Calculations on CdPb3SSe3 (space group No. 8) with DFT-HSE06 yield a volume of 27.1 Å³ per atom.
With DFT-r2SCAN, we obtain for AlPtSr2 (space group No. 160) (under uniaxial strain of +1% in the [11-20] direction) a lattice constant a of 4.327 Å, a lattice constant c of 25.09 Å, a density of 4.828 g/cm³, a mean distance to the nearest neighbour of 2.892 Å, a shortest distance from Al to its first shell of neighbours of 2.500 Å and a longest distance from Al to its first shell of neighbours of 2.512 Å.
With DFT (LDA), we obtain for rhombohedral potassium niobium oxide (space group No. 160) ((0001) in-plane biaxial strain of -2%) a mean electronic relative permittivity of 5.500, a long-wavelength refractive index (mean over directions) of 2.345 and a birefringence (extraordinary less ordinary index) of -0.063. In the lab, unstrained KNbO3 (Amm2) shows an electronic permittivity of 4.5 (single crystal, at 1060 nm, square of refractive index at 1.06 um) and a refractive index of 2.3. In the lab, unstrained KNbO3 (orthorhombic, Amm2) shows a size of the birefringence of 0.1323 (single crystal, at 1064 nm).
With PET-MAD-S 1.6 (machine-learned potential), we obtain for K2FrF3 (space group No. 164) a formation energy of -2.84 eV per atom.
With DFT-PBEsol, we obtain for Al5As3Sb2 (space group Imm2) an electron effective mass of 0.33 electron masses.
With DFT-HSE06, we obtain for Co2Ca2BSi (space group No. 71) ((100) in-plane biaxial strain of -1%) a lowest optical phonon at the zone centre (negative if imaginary) of 99.72 cm⁻¹.
With DFT-HSE06, we obtain for ScTi2Zn6 (space group P6/mmm) (on the lattice of ScZr2Zn6) a density of states within about 0.2 eV of the Fermi level of 0.515 states/eV per atom.
Calculations on ordered LiIn0.5Al0.5Se2 (space group No. 121) with r²SCAN+D3(BJ)-ATM yield a hole mass (harmonic mean over directions) of 1.155 m_e.